Simulation summary

At the DD-PBE0 on HSE06 geometries level, the O_i-V_Si complex in β-Si3N4 (charge -3, spin 1/2, about Cs symmetry, nucleus: N with 1 O at 1.33 Å and 2 Si at 1.75 Å, 1.33 Å from the atom with the most spin) shows an isotropic ¹⁴N hfcc of 22.2 MHz, an axial part b of the ¹⁴N hyperfine interaction (A∥ = a_iso + 2b) of 14.7 MHz, a ¹⁴N NQCC of 4.09 MHz and a Voronoi atomic spin population ρ of 0.275 electrons.